Simulation summary

At the DFT (PBEsol) level, substitutional Al on the Mg site (Al$_\text{Mg}$) in perovskite potassium magnesium trifluoride (1 in 7) shows an energy of substitution of 3.54 eV.
At the revPBE level, substitutional Hf on the Lu site (Hf$_\text{Lu}$) in half-Heusler LuNiSb (1 in 8) (remark: doubtful: it includes the strain energy of another functional's geometry) shows an energy of substitution of 0.76 eV.
According to DFT-LDA, substitutional In on the Mg site (In$_\text{Mg}$) (8-fold site) in Li$_{4}$Mg$_{3}$Cd (R$\bar{3}$m) (1 in 12) has an energy of substitution of -0.92 eV.
At the SevenNet-0 (machine-learned potential) level, substitutional vanadium on the Cr site (site 1 of 3) in ZrCr$_{3}$Al$_{2}$C$_{2}$ (P3m1) (1 in 12) shows an energy of substitution of -0.70 eV.
According to MACE-MPA-0 (machine-learned potential), substitutional Ga on the Al site (Ga$_\text{Al}$) in α-aluminium fluoride (R$\bar{3}$c) (1 in 8) has an energy of substitution of 3.75 eV.
At the PET-OMat-S (machine-learned potential) level, substitutional Ta on the Hf site (Ta$_\text{Hf}$) in HfTiO$_{4}$ (hafnium titanate) (C2/m) (1 in 6) shows an energy of substitution of 1.83 eV.
At the DFT (PBEsol) level, Fe substituting for W in TiWAl6 (P4/mmm) (1 in 4) shows an energy of substitution of -0.26 eV.
At the r2SCAN meta-GGA level, substitutional As on the Ge site (As$_\text{Ge}$) (next to 2 Ge and 2 Si) in SiGe (Pmma) (1 in 16) (remark: doubtful: it includes the strain energy of another functional's geometry) shows an energy of substitution of 0.57 eV.
According to DFT (PBE), Zn substituting for Al in ScGaAlInO6 (R3) (1 in 4) (remark: doubtful: it includes the strain energy of another functional's geometry) has an energy of substitution of 5.82 eV.
According to PBE+D3(BJ), substitutional Sb on the S site (Sb$_\text{S}$) in Pt$_{3}$S$_{2}$Se$_{4}$ (C2/m) (1 in 6) has an energy of substitution of 0.12 eV.
According to SCAN, substitutional vanadium on the Ta site in TaNb$_{3}$ (Fm$\bar{3}$m) (1 in 8) (remark: doubtful: it includes the strain energy of another functional's geometry) has an energy of substitution of 0.23 eV.
According to DFT (PBE), substitutional Nb on the Te site (Nb$_\text{Te}$) in trirutile iron tellurate (1 in 4) (remark: not the ground state) has an energy of substitution of -5.87 eV.